* MnNi₂Ge₂ (Cmcm), -3% biaxial strain in the (100) plane: SCAN (remark: doubtful) average DOS within approximately ±0.2 eV of the Fermi level 1.299 states/eV per atom
* In₃B₃P₅As (P3m1): r²SCAN average DOS within approximately ±0.4 eV of the Fermi level 0.089 states/eV per atom
* zincblende InP (F4̄3m): PET-OMat-S+D3(BJ) (machine-learned potential) K0 64 GPa; vs experiment: bulk modulus 71 GPa (cubic)
* InSe (Pnnm), on the lattice of InS: GGA-PBEsol (remark: doubtful: the gap is so narrow that the bands may be crossed or inverted) theoretical direct band gap 0.988 eV; vs experiment: unstrained InSe (rhombohedral, R3m): smallest direct gap 1.35 eV
* ordered Ge₀.₂Si₀.₈C (I4̄m2): HSE theoretical band gap 2.3 eV
* Li₂CdTa₂O₇ (I4/mmm): MACE-MPA-0 (machine-learned potential) Hill shear modulus 65.75 GPa, Young's modulus (Voigt–Reuss–Hill average) 166.4 GPa, single-crystal elastic constant C11 317.2 GPa, single-crystal elastic constant C12 84.07 GPa, single-crystal elastic constant C13 68.23 GPa, single-crystal elastic constant C33 116.6 GPa
* Na₂Zn₂CSe (P4mm), +3% uniaxial strain along [110]: GGA-PBEsol conduction-band effective mass 0.11 mₑ
* NiPtAu₂ (P6̄m2): DFT-LDA net spin moment 0.1 μ_B/atom
* GeSi₂C₃ (P6₃mc): HSE03 theoretical band gap 2.6 eV
* AlBNP (P6̄m2), +1.5% biaxial strain in the (0001) plane: DFT-LDA theoretical direct band gap 0.893 eV
* ordered Cd₀.₂Zn₀.₈Se (I4̄m2), +2.25% shear strain between [110] and [001]: GGA-PBE mh* (harmonic average over directions) 0.216 mₑ, E_strain 1.263 meV per atom, τ 0.721 GPa
* GeSb2Se4, sheet, +2% uniaxial strain in its plane, at right angles to a shortest lattice vector, other dimensions held: r²SCAN (remark: doubtful) ionization energy 5.0 eV
* In₂GaAlO₆ (P6̄m2): DFT-LDA E_f -2.3 eV per atom
* Sr₂ZrNbO₆ (I4/m): r²SCAN theoretical band gap 0.0 eV
* CuNiTi₂O₆ (R3): PET-OMat-S (machine-learned potential) (remark: without LO-TO splitting) highest-frequency Γ mode without LO–TO splitting 651 cm⁻¹
* Tl₂Li₂SnS₄ (Ibam): MACE-MPA-0 (machine-learned potential) (remark: without LO-TO splitting) highest-frequency Γ mode without LO–TO splitting 376 cm⁻¹